Simulation summary

a single Zn adatom on Ta(110) / transition-state theory on r2SCAN+rVV10 (remark: this method missed its lab check on barriers) / single-path hopping rate in the most favourable direction at 25 °C 8.9e+08 s⁻¹ / single-path hopping rate in the most favourable direction at 100 °C 3.6e+09 s⁻¹ / single-path hopping rate in the most favourable direction at 250 °C 1.7e+10 s⁻¹ / single-path hopping rate in the most favourable direction at 400 °C 4.1e+10 s⁻¹
4H-SiC(0001), with one OH on each top Si atom, F atom (bonded to B; accepting an H bond from O; one of 2 alike) of intact adsorbed BF3, coverage 1.02 per nm² / PBEsol ΔSCF on r2SCAN+rVV10 geometries (remark: its lab check passed, but had no case like this; an idealized termination) / F 1s BE (vs. E_vac of the adsorbate-free surface, one-point calibration to experiment) 691.13 eV
Er-doped polar orthorhombic ZrO2 (Pca2₁) with Er on 6.25% of cation sites and charge-compensating vacancies on 1.56% of O sites, (001) film, in-plane biaxial strain 0%, a single quasi-random Zr30Er2O63 configuration / r2SCAN+rVV10 (remark: not checked against measurements) / orientationally averaged static dielectric constant, clamped cell 25.1 / out-of-plane static dielectric constant at fixed strain 28.0 / ⟨ε∞⟩ 4.98 / εa at fixed strain (static, long axis) 21.1 / static dielectric constant along b at fixed strain 26.3 / static relative permittivity εr along the polar c-axis at constant strain 28.0
chlorine-assisted abstraction HCOOH* + Cl* → HCOO* + HCl* on Mo(110) precovered with 5.3 Cl per nm², cell cross-section 1.12 nm^2 / harmonic transition-state theory on optB88-vdW//rev-vdW-DF2 (remark: the same calculation in rev-vdW-DF2 missed its lab check on clean surfaces' barriers; an adsorbed state may be short-lived; the layer rearranges into a higher form than its reference, and a lower one may exist; only an estimate, as no saddle converged) / log10 kb (s⁻¹ per site, unit coverages) at 300 °C 9.1